Simulation summary

monoclinic KRe3O2N4 (space group No. 8)
functional: r2SCAN+rVV10
shear modulus: 54 GPa
Young's modulus: 139 GPa

hexagonal BaAgIn (space group No. 187)
functional: r2SCAN meta-GGA
shear modulus: 13 GPa
Young's modulus: 35 GPa